{"formula": "Sr₆Nb₂O₁₁", "sg": "P1, no. 1", "xc": "r²SCAN", "remark": "signs depend on the cell's orientation", "optical-phonon contribution to the Pockels tensor element r22 [pm/V]": -0.57, "optical-phonon contribution to the Pockels tensor element r21 [pm/V]": -0.44, "optical-phonon contribution to the Pockels tensor element r62 [pm/V]": -0.35, "optical-phonon contribution to the Pockels tensor element r32 [pm/V]": 0.12, "optical-phonon contribution to the Pockels tensor element r61 [pm/V]": -0.24, "optical-phonon contribution to the Pockels tensor element r43 [pm/V]": 0.00}
{"formula": "LiInP₂O₇", "sg": "P2₁, no. 4", "xc": "r²SCAN", "remark": "signs depend on the cell's orientation", "optical-phonon contribution to the Pockels tensor element r43 [pm/V]": 0.37, "optical-phonon contribution to the Pockels tensor element r63 [pm/V]": -0.22, "optical-phonon contribution to the Pockels tensor element r22 [pm/V]": 0.16, "optical-phonon contribution to the Pockels tensor element r61 [pm/V]": 0.14, "optical-phonon contribution to the Pockels tensor element r32 [pm/V]": 0.13, "optical-phonon contribution to the Pockels tensor element r12 [pm/V]": 0.12}
{"formula": "Mg₂HgZn₂Se₅", "sg": "I4̄m2, no. 119", "xc": "r²SCAN and r²SCAN+rVV10", "remark": "signs depend on the cell's orientation", "optical-phonon contribution to the Pockels tensor element r51 [pm/V]": 3.33, "optical-phonon contribution to the Pockels tensor element r13 [pm/V]": 0.57}
{"formula": "SrLaGa3O7", "sg": "Cmm2", "xc": "r²SCAN", "remark": "signs depend on the cell's orientation", "optical-phonon contribution to the Pockels tensor element r51 [pm/V]": -0.84, "optical-phonon contribution to the Pockels tensor element r42 [pm/V]": 0.47, "optical-phonon contribution to the Pockels tensor element r33 [pm/V]": 0.40, "optical-phonon contribution to the Pockels tensor element r13 [pm/V]": 0.24, "optical-phonon contribution to the Pockels tensor element r23 [pm/V]": 0.12}